DFT results

When an O atom (bonded to 2 In and 1 Ga; 2.43 Å from the defect) at interstitial H (charge -1; as a hydroxyl; nearest metals Zn at 2.4 Å, In at 2.6 Å, Ga at 2.6 Å, In at 2.7 Å and In at 2.9 Å) in amorphous InGaZnO_x (In/Ga/Zn molar ratio 3/1/1) is calculated with HSE06 on r2SCAN geometries (remark: such values missed their lab check; a learned potential made the glass; metals trap two of the electrons, and in HSE06 such forms are almost never as stable as charge +1; includes a lasting rearrangement of the glass), the nuclear quadrupole coupling constant C_Q of ¹⁷O is 5.22 MHz.
When a freestanding (101)-oriented tetragonal ZrO2 (P42/nmc) thin film with a thickness of 6 cation layers (indexed on a 3.6 × 3.6 × 5.2 Å cell, with 2 H2O taken up on each face, doped with 1 Ti for Zr per 45 Å² cell, dopants in the middle layers) is calculated with r2SCAN+rVV10 (remark: not checked against measurements), the energy to dissolve rutile TiO2 in the host and precipitate monoclinic ZrO2 is 0.320 eV per Ti.
When the B_Si–S_O pair in α-quartz SiO2 (space group P3_221, no. 154) (charge +2, spin 1/2, about C1 symmetry, nucleus: S with 1 O at 1.58 Å and 1 Si at 2.36 Å, part of the defect and with the most spin) is calculated with DD-PBE0 on HSE06 geometries (remark: the sign means little, as η is near 1), the ³³S quadrupolar coupling constant C_Q is -36.0 MHz.
When a Zn atom (with a share of the trapped electrons; neighbours O at 2.00, 2.03 and 2.03 Å; nearest metal Ga at 2.36 Å; 2.88 Å from the defect) at interstitial H (charge -1; as a hydroxyl; nearest metals Ga at 2.5 Å, Ga at 2.6 Å, Zn at 2.6 Å, Zn at 2.9 Å and Zn at 3.4 Å) in a-Ga-Zn-O (cation ratio Ga:Zn = 1:1) is calculated with HSE06 ΔSCF on r2SCAN geometries (remark: not checked against measurements; a learned potential made the glass; metals trap two of the electrons; includes a lasting rearrangement of the glass; without the cell's charged background, about 0.2 eV higher per unit of positive charge), the Zn 2p XPS binding energy shift vs. the mean over Zn atoms in the defect-free film is -0.38 eV.